Computed values

We ran MACE-MPA-0 (machine-learned potential) on As1 Ga1 P1 Tl1 [P3m1] and found that its volume is 26 Å³/atom.
When a sheet of CaCdCl4 (-3% uniaxial strain in its plane, at right angles to a shortest lattice vector) is calculated with PBE, the ionization energy is 8.1 eV.
We ran LDA on MnZrO3 [R3c] and found that its volume is 11 Å³/atom.
When BaGeO3 [P63mc] is calculated with MACE-MPA-0 (machine-learned potential), the bulk modulus is 50 GPa.
When As1 Cd1 Mg2 P1 [P3m1] ((0001) plane strained biaxially by +2.4%) is calculated with PBE, the energy relative to the unstrained cell is 8.802 meV/atom and the mean in-plane stress, positive in tension is 2.753 GPa.
When Ta4NbVN6 [P-6] (at 5 GPa) is calculated with r²SCAN, the lattice constant a is 5.145 Å, the lattice constant c is 5.720 Å, the density is 12.05 g/cm³, the mean distance to the nearest neighbour is 2.060 Å, the shortest distance from V to its first shell of neighbours is 2.112 Å and the longest distance from V to its first shell of neighbours is 2.112 Å.
We ran vdW-DF-cx on Mn1 W1 [Cmmm] (+2.25% shear, axes [100] and [001]) and found that its density of states at the Fermi level is 0.842 states/eV per atom, its mean Fermi velocity is 4.493 10⁵ m/s, its spin polarisation near the Fermi level is 40.49 %, its largest spin moment on one atom is 1.413 μB, its energy relative to the unstrained cell is 2.780 meV/atom and its shear stress is 2.917 GPa.
We ran SevenNet-l3i5 (machine-learned potential) on Fe4 Sc1 Y1 [F-43m] ((001) plane strained biaxially by -1.5%) and found that its volume is 15 Å³/atom.
We ran r2SCAN+rVV10 on barium monoferrite (BaFe2S4) ((001) plane strained biaxially by +1.6%) (remark: doubtful) and found that its mean electron mass is 3.00 m_e.
When Mo1 S2 Se2 V1 [P-6m2] ((0001) plane strained biaxially by +1.2%) is calculated with SCAN (remark: doubtful: the gap is so narrow that the bands may be crossed or inverted), the calculated band gap is 0.1 eV.
We ran PET-MAD-S 1.6 (machine-learned potential) on Au1 Cu2 [I4/mmm] and found that its volume is 14 Å³/atom.
We ran PBE+U on As2 Gd3 Pd2 Si1 [Cmcm] and found that its largest spin moment on one atom is 6.930 μB.
We ran GFN1-xTB (tight binding) on AlB3N3P [Cm] (+3% biaxial strain in the (001) plane) and found that its calculated band gap is 0.9 eV.
When NaSnNbBiO6 [F-43m] is calculated with r²SCAN, the density is 6.260 g/cm³, the mean distance to the nearest neighbour is 2.185 Å, the lattice constant a is 8.304 Å and the mean distance from the Sn site to its 12 nearest neighbours is 2.938 Å.
When Ca2Mn2O5 [Pbam] is calculated with PBEsol (remark: not the ground state), the net moment is 0.9 μB/atom.
When Cd1 Hg1 O7 V2 [C2] is calculated with PBEsol, the hole mass (harmonic mean over directions) is 1.692 m_e.